Calculated properties

Cs2NaMnF6 [I4/mmm, tetragonal], at 300 K
functional: r2SCAN+U
upper cut-off frequency enclosing 50% of the integrated spectral thermal conductivity κ(ω) for 100 nm grains: 44 cm⁻¹
upper cut-off frequency enclosing 90% of the integrated spectral thermal conductivity κ(ω) for 100 nm grains: 236 cm⁻¹

SrCaMgSbAs [Cmc21, orthorhombic], at 600 K
functional: r2SCAN+rVV10
phonon frequency below which 50% of the heat is carried: 42 cm⁻¹
phonon frequency below which 90% of the heat is carried: 117 cm⁻¹